Computed values

Within PBEsol on HSE06 geometries, a complex of an O interstitial and Ge at the Al position in α-Al2O3 (charge 0, spin 1/2, about C1 symmetry, nucleus: O with 3 Al at 1.83 to 2.03 Å and 1 Ge at 1.88 Å, 3.89 Å from the atom with the most spin) (remark: this charge is never the stable one) is found to have an isotropic ¹⁷O hyperfine coupling a of -24.3 MHz, an axial ¹⁷O hyperfine coupling b (A∥ = a + 2b) of -7.30 MHz and a net spin on the atom (in its Voronoi cell) of 0.041 electrons.